Q: What does r2SCAN give for InGa2AlO6 [C2/c] (remark: without LO-TO splitting)?
A: The highest zone-center phonon is 764 cm-1.

Q: What does HSE06 give for huntite-type LaSc3(BO3)4 (remark: without LO-TO splitting)?
A: The highest zone-center phonon is 1316 cm-1.